DFT results

HISS gives a sheet of NpSeO5 a largest single-site spin moment (m_max) of 0.795 Bohr magnetons.
DFT-HSE06 gives SnBi₄S₇ in Cm, monoclinic (-3% axial strain in the [100] direction) a lattice parameter a of 13.41 Å, a lattice parameter b of 4.026 Å, a length of lattice vector c of 11.97 Å, a mass density of 6.226 g cm⁻³, a mean NN distance of 2.717 Å and a smallest first-neighbour distance of sulfur of 2.607 Å.
DFT-r2SCAN gives BAl6P6Sb in R3m an average volume per atom of 20.4 Å3/atom.
r²SCAN+D3(BJ) gives ordered GeS₀.₄Se₀.₈Te₀.₈ in P3m1, trigonal a density of electronic states g(E) within roughly 0.4 eV on either side of the Fermi level of 0.421 states/eV per atom.
HSE06+D3(BJ) gives C₇H₅IO₂ in P2₁, monoclinic (P = 1.5 GPa) (remark: doubtful) a hole conductivity effective mass (directional harmonic mean) of 1.435 m0.
DFT-r2SCAN predicts that ordered Zr₀.₅Ti₁.₅CoNiGe₂ in Pm, monoclinic (P = 4.5 GPa) has a lattice parameter a of 6.260 Å, a lattice parameter b of 3.739 Å, a length of lattice vector c of 7.052 Å, a mass density of 7.650 g cm⁻³, a mean NN distance of 2.430 Å and a smallest first-neighbour distance of germanium of 2.323 Å.
DFT-PBEsol gives RhPtNiGa in F4̄3m, cubic (biaxially strained by +1.5% in the (110) plane) an average volume per atom of 13.4 Å3/atom.
r²SCAN+D3(BJ)-ATM predicts that SrZnSi₂O₆ in R3̄, rhombohedral (at the lattice parameters of SrZnC₂O₆) has an electron effective mass of 0.44 m0.
DFT-r2SCAN predicts that OsRuRh₈ in P2/m, monoclinic has a lattice parameter a of 4.651 Å, a lattice parameter b of 2.685 Å, a length of lattice vector c of 11.10 Å, a mass density of 13.48 g cm⁻³, a mean NN distance of 2.668 Å and a conventional unit cell angle β of 98.05 °.
PET-OMAD-S (machine-learned potential) predicts that Ag₆AlSn₃ in Cm, monoclinic has a bulk modulus B of 73 GPa.
PBEsol+D3(BJ) gives C22H12S4 in P-1 (remark: doubtful) a hole conductivity effective mass (directional harmonic mean) of 4.000 m0.
HSE06+D3 gives Hf₂SnSSe₅ in P3m1, trigonal (biaxially strained by -1% in the (0001) plane) an average volume per atom of 25.1 Å3/atom.
DFT-PBEsol gives Sc4P3Bi in Pm-3m a bulk modulus B of 91 GPa.
DFT-PBEsol gives IrPtPdSi₃ in P4mm, tetragonal (P = 20 GPa) a density of electronic states g(E) within roughly 0.2 eV on either side of the Fermi level of 0.538 states/eV per atom.
PBEsol+DMFT gives Fe₇Ni in Pmmm, orthorhombic (biaxially strained by -1.5% in the (001) plane) a largest long-lived d-shell local moment in the paramagnetic state of 2.148 Bohr magnetons and a largest unscreened (instantaneous) d-shell local moment of 2.530 Bohr magnetons.
DFT-PBEsol gives Cu₃Ag in Pmm2, orthorhombic a θD^el of 308.7 K.
PET-OMat-S (machine-learned potential) predicts that Co₂NiSi₂ in R3m, rhombohedral has an average volume per atom of 10.9 Å3/atom.
DFT-HSE06 predicts that Be₃Hg₃SeTe₅ in P3m1, trigonal has a theoretical bandgap of 0.40 eV.
PET-OMat-S (machine-learned potential) predicts that ScGaInAlN4 in Pm has a bulk modulus B of 150 GPa.
DFT-PBEsol gives AgCu₂Bi₄ in R3̄m, rhombohedral (P = 3 GPa) an average volume per atom of 23.0 Å3/atom.
MACE-MPA-0 (machine-learned potential) gives ordered Cs₀.₅K₀.₅InO in Cm, monoclinic a G_VRH of 7.86 GPa, an E_VRH of 19.93 GPa, a VRH Poisson's ratio of 0.268, an aggregate compressional wave velocity VP of 2.389 km/s, an aggregate shear-wave velocity VS of 1.344 km/s and a θD^el of 147.3 K.
DFT-r2SCAN gives TiAlBr₆ in R3̄, rhombohedral a mass density of 4.415 g cm⁻³, a mean NN distance of 2.532 Å, a lattice parameter a of 6.441 Å, a length of lattice vector c of 17.41 Å and an Al-site bond length averaged over the 6 nearest neighbours of 2.523 Å.
mBEEF gives CsFeSb in P4/nmm a net magnetization of 0.00 μB/atom.
DFT-r2SCAN predicts that ordered Si₀.₅Ge₀.₅C in P3m1, trigonal has an average volume per atom of 11.1 Å3/atom.
AM05 predicts that Ni₂InCuSn₄ in P3̄m1, trigonal has a density of electronic states g(E) within roughly 0.2 eV on either side of the Fermi level of 0.428 states/eV per atom.
DFT-r2SCAN predicts that Pb5SnSe3S3 in P4/mmm has an E_form of -0.63 eV atom⁻¹.
DFT-HSE06 predicts that Li₅NBr₂ in Immm, orthorhombic ((001)-plane biaxial strain: +3%, cell clamped out of plane) has a theoretical minimum direct band gap of 3.313 eV, a ΔE vs. the undeformed cell of 6.675 meV atom⁻¹ and a mean in-plane stress (negative in compression) of 2.055 GPa.
DFT-PBEsol predicts that Mg₂CoSn in P6₃/mmc, hexagonal (biaxially strained by +1% in the (0001) plane) has a theoretical bandgap of 0.00 eV.
DFT-r2SCAN predicts that Ca6As3P in Cm (on the lattice of Sr6As3P) has a hole conductivity effective mass (directional harmonic mean) of 0.415 m0.
SOGGA gives Ba₂CaRuSe₆ in I4/m, tetragonal a theoretical bandgap of 0.00 eV.
DFT-PBEsol predicts that PbHg₂Se₂Te in P3m1, trigonal has an average volume per atom of 26.0 Å3/atom.
DFT-HSE06 gives Al3B2Sb5 in I-4m2 (-4.5% biaxial strain in the (001) plane) a theoretical bandgap of 0.58 eV.